Calculated properties

Na2Th(PO4)2 (space group C2/c) by DFT (r2SCAN) -> electron occupation of the 6d subshell per thorium atom 1.4, DOS-weighted average of E − E_VBM over occupied Th 6d states -3.54 eV, electron occupation of the 5f subshell per thorium atom 0.6, DOS-weighted average of E − E_VBM over occupied Th 5f states -2.13 eV, electron occupation of the 3p subshell per phosphorus atom 1.0, DOS-weighted average of E − E_VBM over occupied P 3p states -4.76 eV
Fe2MgMn2O16P4 (space group Pm, no. 6) by r2SCAN+U -> electron occupation of the 3d subshell per manganese atom 5.1, normalized first moment of the occupied Mn 3d projected density of states about EF -3.56 eV, electron occupation of the 3d subshell per iron atom 5.8, normalized first moment of the occupied Fe 3d projected density of states about EF -6.07 eV, electron occupation of the 3p subshell per phosphorus atom 1.0, normalized first moment of the occupied P 3p projected density of states about EF -6.94 eV
GaIr5Zr2 (space group Pbam, no. 55) by DFT (r2SCAN) -> electron occupation of the 4d subshell per zirconium atom 3.0, normalized first moment of the occupied Zr 4d projected density of states about EF -3.57 eV, electron occupation of the 5d subshell per iridium atom 7.9, normalized first moment of the occupied Ir 5d projected density of states about EF -3.12 eV, electron occupation of the 4s subshell per gallium atom 1.1, normalized first moment of the occupied Ga 4s projected density of states about EF -7.63 eV
CuIrScSi2 (space group I-4m2, no. 119) by DFT (r2SCAN) -> electron occupation of the 3d subshell per scandium atom 1.9, normalized first moment of the occupied Sc 3d projected density of states about EF -2.19 eV, electron occupation of the 5d subshell per iridium atom 8.2, normalized first moment of the occupied Ir 5d projected density of states about EF -3.58 eV, electron occupation of the 3d subshell per copper atom 9.7, normalized first moment of the occupied Cu 3d projected density of states about EF -3.93 eV
InO2Ti4Zn (space group P-6m2, no. 187) by DFT (r2SCAN) -> electron occupation of the 5p subshell per indium atom 2.3, normalized first moment of the occupied In 5p projected density of states about EF -3.66 eV, electron occupation of the 2p subshell per oxygen atom 4.9, normalized first moment of the occupied O 2p projected density of states about EF -8.06 eV
H8N2O13P4Ti (space group P-1, no. 2) by r2SCAN+rVV10 -> electron occupation of the 3p subshell per phosphorus atom 1.1, DOS-weighted average of E − E_VBM over occupied P 3p states -5.28 eV, electron occupation of the 2p subshell per oxygen atom 5.0, DOS-weighted average of E − E_VBM over occupied O 2p states -2.71 eV
BiGaRuO6 (space group P42nm) by DFT (r2SCAN) -> electron occupation of the 4p subshell per gallium atom 0.7, DOS-weighted average of E − E_VBM over occupied Ga 4p states -4.92 eV, electron occupation of the 4d subshell per ruthenium atom 5.7, DOS-weighted average of E − E_VBM over occupied Ru 4d states -3.57 eV, electron occupation of the 2p subshell per oxygen atom 4.9, DOS-weighted average of E − E_VBM over occupied O 2p states -3.65 eV
Ba3In2O9W (space group Immm, no. 71) by DFT (r2SCAN) -> electron occupation of the 5p subshell per barium atom 5.9, DOS-weighted average of E − E_VBM over occupied Ba 5p states -10.98 eV, electron occupation of the 5s subshell per indium atom 0.5, DOS-weighted average of E − E_VBM over occupied In 5s states -5.55 eV, electron occupation of the 5p subshell per indium atom 0.7, DOS-weighted average of E − E_VBM over occupied In 5p states -3.69 eV